Simulation summary

Q: What does r²SCAN give for TiOsIrAl [F-43m]?
A: The volume per atom is 14.0 Å^3/atom.

Q: What does PBEsol give for hexagonal Ti4P3S [No. 187]?
A: The volume per atom is 15.1 Å^3/atom.

Q: What does r2SCAN+rVV10 give for trigonal NaSc2S3 [No. 164]?
A: The volume per atom is 19.0 Å^3/atom.

Q: What does r²SCAN give for trigonal BiTe4I [No. 156]?
A: The volume per atom is 38.1 Å^3/atom.

Task: estimate the r²SCAN result for RuOs2B6 [Pmmn].
Answer: volume per atom 9.1 Å^3/atom

Task: estimate the r²SCAN result for Ti2CoCuSn2 [P-4m2].
Answer: volume per atom 17.5 Å^3/atom

Task: estimate the r2SCAN+U result for tetragonal NbV3O10 [No. 75].
Answer: volume per atom 12.8 Å^3/atom

Q: What does r²SCAN give for monoclinic Mg4HfN4 [No. 10]?
A: The volume per atom is 12.6 Å^3/atom.

Q: What does r²SCAN give for hexagonal ordered NiSb0.5As0.5 [No. 187]?
A: The volume per atom is 15.7 Å^3/atom.

Task: estimate the HSE06 result for orthorhombic GaSnNbO6 [No. 33].
Answer: volume per atom 11.0 Å^3/atom

Q: What does r²SCAN give for KCuS2 [Cmcm]?
A: The volume per atom is 29.2 Å^3/atom.

Q: What does r²SCAN give for SrCa3Al3Si5 [P3m1]?
A: The volume per atom is 22.5 Å^3/atom.